First-principles data

Calculations on BiAlPAs in R3m with r2SCAN meta-GGA yield a formation energy of -0.13 eV atom⁻¹.
Calculations on orthorhombic Zr₂Zn₃In in Pmm2 with SG4 yield a formation energy of -0.32 eV atom⁻¹.
With SCAN, we obtain for LaTiNiAs2 in I-4m2 (remark: doubtful: it includes the strain energy of another functional's geometry) a formation energy of -1.02 eV atom⁻¹.
With r2SCAN meta-GGA, we obtain for Ga2GeS in I-42d a formation energy of -0.39 eV atom⁻¹.
With DFT (PBEsol), we obtain for wurtzite-stannite MgCu₂SiSe₄ a formation energy of -0.52 eV atom⁻¹.
With optB88-vdW, we obtain for monoclinic WHfSi₂ in P2₁/m a formation energy of -0.28 eV atom⁻¹.
Calculations on Tl2SBr3Cl3 in Fmm2 with LAK yield a formation energy of -0.69 eV atom⁻¹.
Calculations on orthorhombic CaAlSi in Cmcm with HSE06 hybrid DFT (remark: doubtful: it includes the strain energy of another functional's geometry) yield a formation energy of -0.32 eV atom⁻¹.
Calculations on tetragonal Ti₂NbMg in P4/mmm with PET-OMat-S (machine-learned potential) yield a formation energy of 0.08 eV atom⁻¹.
With r2SCAN+D4, we obtain for monoclinic Cs₃K₃BrCl₂I₃ in Cm (remark: doubtful: it includes the strain energy of another functional's geometry) a formation energy of -2.04 eV atom⁻¹.
Calculations on rhombohedral SrAu₆F₈ in R-3 with r2SCAN meta-GGA yield a formation energy of -1.24 eV atom⁻¹.
With TPSS, we obtain for tetragonal AlB₄N₅ in I-4m2 a formation energy of -1.07 eV atom⁻¹.
With DFT (PBEsol), we obtain for Cu2ScAlS4 in I-42m a formation energy of -1.01 eV atom⁻¹.
Calculations on orthorhombic Ca₃In₂Al in Cmmm with PET-MAD-S 1.6 (machine-learned potential) yield a formation energy of -0.44 eV atom⁻¹.
With DFT-LDA, we obtain for tetragonal ZrTiZnGa in I-4m2 a formation energy of -0.42 eV atom⁻¹.
With HSE06 hybrid DFT, we obtain for hexagonal Sc₃Au₂Sn₃ in P-62m (remark: doubtful: it includes the strain energy of another functional's geometry) a formation energy of -0.69 eV atom⁻¹.
With r2SCAN meta-GGA, we obtain for YIr2Sn in I4/mmm a formation energy of -0.58 eV atom⁻¹.
With rVV10, we obtain for tetragonal Ni₂AgGe in P4/mmm a formation energy of 0.06 eV atom⁻¹.
With DFT (PBEsol), we obtain for rhombohedral TaNbMoP₃ in R3 a formation energy of -0.95 eV atom⁻¹.
Calculations on HfMo2Si6 in C222 with DFT (PBEsol) yield a formation energy of -0.56 eV atom⁻¹.
Calculations on orthorhombic Zr₂Mo₂CN₃ in Cmmm with MS-B86bl yield a formation energy of -0.66 eV atom⁻¹.
With DFT (PBEsol), we obtain for tetragonal ordered RbBr₀.₂I₀.₈ in I4/mmm a formation energy of -1.68 eV atom⁻¹.
Calculations on tetragonal LaYO₂H₂ in P-4m2 (m/n superlattice, m = 1, n = 1) with DFT (PBEsol) yield a formation energy of -2.31 eV atom⁻¹.
Calculations on orthorhombic SrCaMn₄P₄ in Cmmm with r2SCAN meta-GGA (remark: doubtful: it relaxed to a cell whose proportions differ from the given one's by over 8%) yield a formation energy of -0.81 eV atom⁻¹.